PBEsol+U run on Mn2TiO6 (C2/m, No. 12) finished: static permittivity = 41.9